| Formula | Space group | Case | Functional | Enthalpy difference with respect to the P6̄m2 structure [meV/atom] |
|---|---|---|---|---|
| CoPt | Pm3̄m | external pressure of 4 GPa | EAM (force field) | -19.46 |
| lithium indate | Pna2₁ | external pressure of 4 GPa | MACE-MPA-0 (machine-learned potential) | -23.24 |
| B2 titanium nickelide | Pm3̄m | external pressure of 7.5 GPa | PET-MAD-S 1.6 (machine-learned potential) | -221.2 |